First-principles data

a-In–Ga–Zn–O with cation ratio In:Ga:Zn = 2:2:1, In atom (bonded to 5 O; to 6 O without the defect; 3.42 Å from the defect) at interstitial H (charge -1; as a hydroxyl; nearest metals In at 2.6 Å, Ga at 2.7 Å, In at 2.8 Å, In at 2.9 Å and In at 2.9 Å); r²SCAN (remark: not checked against measurements; a learned potential made the glass; the structure isn't a minimum in HSE06; metals trap two of the electrons, and in HSE06 such forms are almost never as stable as charge +1; includes a lasting rearrangement of the glass; without the cell's charged background, about 0.2 eV higher per unit of positive charge; with the core hole its sign may differ); In 1s XPS binding energy shift (initial-state approximation) referenced to the mean of all In sites in the defect-free film: 0.19 eV; initial-state In 1s core-level shift (CLS) from the same atom's binding energy in the pristine structure: 0.07 eV
amorphous InGaZnO4, In atom (bonded to 5 O; 3.80 Å from the defect) at an O vacancy holding two H (charge +2; as one H on metal and a hydroxyl; the missing O was bonded to 1 In, 1 Ga and 1 Zn; nearest metals Ga at 1.8 Å, In at 2.4 Å, Zn at 2.5 Å, Zn at 3.0 Å and Ga at 3.6 Å); r²SCAN (remark: not checked against measurements; a learned potential made the glass; without the cell's charged background, about 0.2 eV higher per unit of positive charge; with the core hole its sign may differ); In 1s XPS binding energy shift (initial-state approximation) referenced to the mean of all In sites in the defect-free film: -0.08 eV; initial-state In 1s core-level shift (CLS) from the same atom's binding energy in the pristine structure: -0.04 eV
amorphous form of In2O3, In atom (bonded to 5 O; 2.65 Å from the defect) at interstitial H (charge +1; as a hydroxyl; nearest metals In at 2.6 Å, In at 2.6 Å, In at 2.7 Å, In at 3.1 Å and In at 3.3 Å); r²SCAN (remark: not checked against measurements; a learned potential made the glass; without the cell's charged background, about 0.2 eV higher per unit of positive charge; with the core hole its sign may differ); In 1s XPS binding energy shift (initial-state approximation) referenced to the mean of all In sites in the defect-free film: 0.20 eV; initial-state In 1s core-level shift (CLS) from the same atom's binding energy in the pristine structure: 0.38 eV
a-In–Ga–Zn–O with cation ratio In:Ga:Zn = 5:1:3, In atom (bonded to 4 O; to 5 O without the defect; 2.58 Å from the defect) at an O vacancy (charge +2; the missing O was bonded to 4 In; nearest metals In at 2.1 Å, In at 2.4 Å, In at 2.5 Å, In at 2.6 Å and Zn at 3.7 Å); r²SCAN (remark: not checked against measurements; a learned potential made the glass; without the cell's charged background, about 0.2 eV higher per unit of positive charge; with the core hole its sign may differ); In 1s XPS binding energy shift (initial-state approximation) referenced to the mean of all In sites in the defect-free film: 0.70 eV; initial-state In 1s core-level shift (CLS) from the same atom's binding energy in the pristine structure: 0.41 eV
amorphous In-Ga-Zn oxide (In:Ga:Zn = 2:1:1), In atom (bonded to 6 O; 3.87 Å from the defect) at an O vacancy holding one H (charge -1; as H on metal; the missing O was bonded to 1 In, 1 Ga and 1 Zn; nearest metals Zn at 1.9 Å, In at 2.2 Å, Ga at 2.4 Å, Ga at 3.0 Å and Ga at 3.4 Å); r²SCAN (remark: not checked against measurements; a learned potential made the glass; metals trap two of the electrons, and in HSE06 such forms are almost never as stable as charge +1; includes a lasting rearrangement of the glass; without the cell's charged background, about 0.2 eV higher per unit of positive charge; with the core hole its sign may differ); In 1s XPS binding energy shift (initial-state approximation) referenced to the mean of all In sites in the defect-free film: -0.80 eV; initial-state In 1s core-level shift (CLS) from the same atom's binding energy in the pristine structure: -0.20 eV
amorphous In-Ga-O with In:Ga = 1:1, In atom (bonded to 5 O and 1 H; to 5 O without the defect; 1.98 Å from the defect) at interstitial H (charge -1; as H on metal; nearest metals Ga at 1.7 Å, In at 2.0 Å, Ga at 3.3 Å, In at 3.3 Å and In at 3.4 Å); r²SCAN (remark: not checked against measurements; a learned potential made the glass; usually not the lowest form at this charge; without the cell's charged background, about 0.2 eV higher per unit of positive charge; with the core hole its sign may differ); In 1s XPS binding energy shift (initial-state approximation) referenced to the mean of all In sites in the defect-free film: -0.38 eV; initial-state In 1s core-level shift (CLS) from the same atom's binding energy in the pristine structure: -0.30 eV
a-In–Ga–Zn–O with cation ratio In:Ga:Zn = 4:2:3, In atom (bonded to 6 O; 3.80 Å from the defect) at an O vacancy holding one H (charge +1; as H on metal; the missing O was bonded to 2 In and 1 Zn; nearest metals In at 2.0 Å, Zn at 2.1 Å, In at 2.1 Å, Ga at 3.5 Å and In at 3.5 Å); r²SCAN (remark: not checked against measurements; a learned potential made the glass; without the cell's charged background, about 0.2 eV higher per unit of positive charge; with the core hole its sign may differ); In 1s XPS binding energy shift (initial-state approximation) referenced to the mean of all In sites in the defect-free film: 0.14 eV; initial-state In 1s core-level shift (CLS) from the same atom's binding energy in the pristine structure: 0.08 eV
amorphous In-Ga-O with In:Ga = 2:1, In atom (bonded to 6 O; 3.80 Å from the defect) at interstitial H (charge +1; as a hydroxyl; nearest metals In at 2.4 Å, In at 2.6 Å, In at 2.7 Å, In at 2.7 Å and Ga at 2.9 Å); r²SCAN (remark: not checked against measurements; a learned potential made the glass; without the cell's charged background, about 0.2 eV higher per unit of positive charge; with the core hole its sign may differ); In 1s XPS binding energy shift (initial-state approximation) referenced to the mean of all In sites in the defect-free film: 0.13 eV; initial-state In 1s core-level shift (CLS) from the same atom's binding energy in the pristine structure: 0.07 eV
a-In–Ga–Zn–O with cation ratio In:Ga:Zn = 1:3:2, In atom (bonded to 6 O; 3.00 Å from the defect) at interstitial H (charge +1; as a hydroxyl; nearest metals Ga at 2.4 Å, Zn at 2.5 Å, Ga at 2.9 Å, In at 3.0 Å and In at 3.0 Å); r²SCAN (remark: not checked against measurements; a learned potential made the glass; without the cell's charged background, about 0.2 eV higher per unit of positive charge; with the core hole its sign may differ); In 1s XPS binding energy shift (initial-state approximation) referenced to the mean of all In sites in the defect-free film: 0.69 eV; initial-state In 1s core-level shift (CLS) from the same atom's binding energy in the pristine structure: 0.14 eV
a-In–Ga–Zn–O with cation ratio In:Ga:Zn = 10:1:1, In atom (bonded to 5 O; 3.61 Å from the defect) at interstitial H (charge +1; as a hydroxyl; nearest metals In at 2.6 Å, In at 2.7 Å, In at 2.7 Å, Ga at 2.9 Å and In at 3.0 Å); r²SCAN (remark: not checked against measurements; a learned potential made the glass; without the cell's charged background, about 0.2 eV higher per unit of positive charge; with the core hole its sign may differ); In 1s XPS binding energy shift (initial-state approximation) referenced to the mean of all In sites in the defect-free film: 0.28 eV; initial-state In 1s core-level shift (CLS) from the same atom's binding energy in the pristine structure: 0.09 eV
a-In–Ga–Zn–O with cation ratio In:Ga:Zn = 3:1:1, In atom (bonded to 6 O; 3.30 Å from the defect) at interstitial H (charge +1; as a hydroxyl; nearest metals In at 2.5 Å, Zn at 2.6 Å, In at 2.8 Å, In at 2.8 Å and Zn at 2.8 Å); r²SCAN (remark: not checked against measurements; a learned potential made the glass; includes a lasting rearrangement of the glass; without the cell's charged background, about 0.2 eV higher per unit of positive charge; with the core hole its sign may differ); In 1s XPS binding energy shift (initial-state approximation) referenced to the mean of all In sites in the defect-free film: -0.11 eV; initial-state In 1s core-level shift (CLS) from the same atom's binding energy in the pristine structure: 0.17 eV
amorphous In-Ga-Zn oxide (In:Ga:Zn = 2:3:1), In atom (bonded to 5 O; to 4 O without the defect; 2.53 Å from the defect) at interstitial H (charge -1; as a hydroxyl; nearest metals Zn at 2.4 Å, In at 2.5 Å, In at 2.5 Å, In at 2.6 Å and In at 2.9 Å); r²SCAN (remark: not checked against measurements; a learned potential made the glass; metals trap two of the electrons, and in HSE06 such forms are almost never as stable as charge +1; includes a lasting rearrangement of the glass; without the cell's charged background, about 0.2 eV higher per unit of positive charge; with the core hole its sign may differ); In 1s XPS binding energy shift (initial-state approximation) referenced to the mean of all In sites in the defect-free film: 0.17 eV; initial-state In 1s core-level shift (CLS) from the same atom's binding energy in the pristine structure: -0.34 eV
a-In–Ga–Zn–O with cation ratio In:Ga:Zn = 1:1:4, In atom (bonded to 5 O; 3.83 Å from the defect) at an O vacancy (charge 0; the missing O was bonded to 1 In, 1 Ga and 1 Zn; nearest metals Ga at 1.4 Å, In at 1.8 Å, Zn at 2.5 Å, In at 3.5 Å and In at 3.5 Å); r²SCAN (remark: not checked against measurements; a learned potential made the glass; with the core hole its sign may differ); In 1s XPS binding energy shift (initial-state approximation) referenced to the mean of all In sites in the defect-free film: 0.37 eV; initial-state In 1s core-level shift (CLS) from the same atom's binding energy in the pristine structure: 0.01 eV
amorphous In-Ga-O with In:Ga = 3:1, In atom (bonded to 6 O; 3.97 Å from the defect) at interstitial H (charge -1; as H on metal; nearest metals In at 1.8 Å, In at 1.9 Å, Ga at 2.8 Å, Ga at 3.0 Å and Ga at 3.7 Å); r²SCAN (remark: not checked against measurements; a learned potential made the glass; usually not the lowest form at this charge; without the cell's charged background, about 0.2 eV higher per unit of positive charge; with the core hole its sign may differ); In 1s XPS binding energy shift (initial-state approximation) referenced to the mean of all In sites in the defect-free film: -0.60 eV; initial-state In 1s core-level shift (CLS) from the same atom's binding energy in the pristine structure: -0.07 eV
a-In–Ga–Zn–O with cation ratio In:Ga:Zn = 3:1:2, In atom (bonded to 6 O; 3.51 Å from the defect) at an O vacancy holding two H (charge 0; as two H on metals; the missing O was bonded to 4 In; nearest metals In at 1.9 Å, In at 2.2 Å, In at 2.4 Å, In at 2.4 Å and Ga at 3.4 Å); r²SCAN (remark: not checked against measurements; a learned potential made the glass; with the core hole its sign may differ); In 1s XPS binding energy shift (initial-state approximation) referenced to the mean of all In sites in the defect-free film: 0.04 eV; initial-state In 1s core-level shift (CLS) from the same atom's binding energy in the pristine structure: -0.05 eV
a-In–Ga–Zn–O with cation ratio In:Ga:Zn = 5:1:6, In atom (bonded to 6 O; 2.63 Å from the defect) at interstitial H (charge +1; as a hydroxyl; nearest metals Zn at 2.6 Å, Zn at 2.6 Å, In at 2.6 Å, Zn at 2.8 Å and Zn at 2.8 Å); r²SCAN (remark: not checked against measurements; a learned potential made the glass; includes a lasting rearrangement of the glass; without the cell's charged background, about 0.2 eV higher per unit of positive charge; with the core hole its sign may differ); In 1s XPS binding energy shift (initial-state approximation) referenced to the mean of all In sites in the defect-free film: 0.01 eV; initial-state In 1s core-level shift (CLS) from the same atom's binding energy in the pristine structure: -0.02 eV
a-In–Ga–Zn–O with cation ratio In:Ga:Zn = 4:1:1, In atom (bonded to 5 O; 3.75 Å from the defect) at interstitial H (charge -1; as H on metal; nearest metals In at 1.9 Å, In at 2.0 Å, Ga at 2.8 Å, In at 3.0 Å and In at 3.1 Å); r²SCAN (remark: not checked against measurements; a learned potential made the glass; usually not the lowest form at this charge; without the cell's charged background, about 0.2 eV higher per unit of positive charge; with the core hole its sign may differ); In 1s XPS binding energy shift (initial-state approximation) referenced to the mean of all In sites in the defect-free film: 0.25 eV; initial-state In 1s core-level shift (CLS) from the same atom's binding energy in the pristine structure: -0.04 eV
amorphous In-Zn-O with In:Zn = 1:3, In atom (with a share of the trapped electrons; neighbours O at 2.10, 2.17, 2.19 and 2.23 Å; nearest metal In at 2.88 Å; 3.65 Å from the defect) at interstitial H (charge -1; as a hydroxyl; nearest metals Zn at 2.3 Å, Zn at 2.3 Å, Zn at 2.4 Å, Zn at 2.5 Å and Zn at 2.7 Å); r²SCAN (remark: not checked against measurements; a learned potential made the glass; it may ionize in a larger cell; metals trap two of the electrons, and in HSE06 such forms are almost never as stable as charge +1; includes a lasting rearrangement of the glass; without the cell's charged background, about 0.2 eV higher per unit of positive charge; with the core hole its sign may differ); In 1s XPS binding energy shift (initial-state approximation) referenced to the mean of all In sites in the defect-free film: 0.14 eV; initial-state In 1s core-level shift (CLS) from the same atom's binding energy in the pristine structure: 0.72 eV
amorphous In-Zn-O with In:Zn = 1:1, In atom (bonded to 6 O; 2.30 Å from the defect) at an O vacancy holding one H (charge +1; as H on metal; the missing O was bonded to 3 In and 1 Zn; nearest metals In at 2.0 Å, In at 2.3 Å, In at 2.5 Å, Zn at 2.6 Å and Zn at 2.6 Å); r²SCAN (remark: not checked against measurements; a learned potential made the glass; without the cell's charged background, about 0.2 eV higher per unit of positive charge; with the core hole its sign may differ); In 1s XPS binding energy shift (initial-state approximation) referenced to the mean of all In sites in the defect-free film: -0.13 eV; initial-state In 1s core-level shift (CLS) from the same atom's binding energy in the pristine structure: -0.27 eV